Calculated properties

Au on Ti's site in amorphous Ti38B25N37, mean over sites; PBEsol on r²SCAN geometries (remark: not checked against measurements; a learned potential made the glass; only 2 sites gave a value; sites were chosen for an easy hop of the host's atom); vacancy exchange barrier with a neighboring Ti vacancy: 0.68 eV